Calculated properties

We ran PBE+D3(BJ) on a nanosheet of BiSbSe<sub>3</sub> (#160) (number of layers: 2) and found that its mean nearest-neighbour distance is 2.862 Å, its vertical distance between the top and bottom atoms is 16.43 Å and its mean interlayer distance is 9.477 Å.

We ran SevenNet-l3i5 (machine-learned potential) on W substituting for Ti in rock-salt TiC (Fm-3m) (1 in 16) and found that its substitutional energy is 1.16 eV.